DFT results

Mg4RhIrIn2 (P-6m2)
functional: r²SCAN
interband ε2 (0.5 eV): 68
interband ε2 (0.75 eV): 36
interband ε2 (1 eV): 19
interband ε2 (1.25 eV): 16
interband ε2 (1.5 eV): 11
interband ε2 (2 eV): 15